Simulation summary

| Crystal | Space group | System | Functional | Remark | Equilibrium activation energy of diffusion by Ni vacancies, from its most stable site (Ni-rich) [eV] | Equilibrium activation energy of diffusion by Al vacancies, from its most stable site (Ni-rich) [eV] | Equilibrium activation energy of diffusion by Ni vacancies, from its most stable site (Al-rich) [eV] | Equilibrium activation energy of diffusion by Al vacancies, from its most stable site (Al-rich) [eV] |
|---|---|---|---|---|---|---|---|---|
| Ni2Al3 | P-3m1 | dissolved Be, rich limits set by the pure elements or spontaneous vacancies, ignoring other compounds | PBEsol on r²SCAN geometries | the same calculation in r2SCAN missed its lab check; this route is in doubt | 6.02 | 3.06 | 2.97 | 5.18 |